Calculated properties

DD-RSH-CAM run on cubic Mg3CdTe4 (space group P-43m), In_Mg defect, an ordered alloy finished: shortest In–Te bond length, q = -1 = 3.00 Å, off-center distance of the In dopant, charge state -1 = 1.89 Å